Simulation summary

Calculations on a W atom (in Cl3W; bonded to 3 Cl, and to 6 Al of the surface) of the adsorbed product of the step WCl4* → WCl3* + Cl* (earlier: WCl5 dissociates at its bond to Cl) on bare Al(111) (coverage 0.91 per nm²) with r2SCAN on r2SCAN+rVV10 geometries (remark: the product may have lower forms) yield a Bader charge of W (ground state) of -2.50 e, a Bader charge of W (with the core hole, counting its charge) of -2.73 e and an adsorbate's gain of Bader electrons with the core hole (which overstates the charge transfer) of 1.16.
Calculations on a surface W atom (bonded to 10 W, and to O and 2 N of the adsorbate; 0.1 Å above the adsorbate-free surface's top heavy atom) beside intact adsorbed N2O on clean W(110) surface (surface coverage 0.88 nm⁻²) with r2SCAN on r2SCAN+rVV10 geometries (remark: at best metastable, as a reacted form is lower) yield a Bader charge of W (ground state) of 0.60 e and a Bader charge of W (with the core hole, counting its charge) of 0.05 e.
Calculations on a W atom (in F5W; bonded to 5 F, and to O of the surface) of the adsorbed product of the step O-H* + WF6 → O-WF5* + HF on hydroxylated rutile SnO2(110), with 4.7 terminal OH and 4.7 bridging OH per nm² (coverage 0.78 per nm²) with r2SCAN on r2SCAN+rVV10 geometries (remark: the product may have lower forms; less sure, as electrons probably drifted into a level that the hole pulls down) yield a Bader charge of W (with the core hole, counting its charge) of 3.19 e and an adsorbate's gain of Bader electrons with the core hole (which overstates the charge transfer) of 0.47.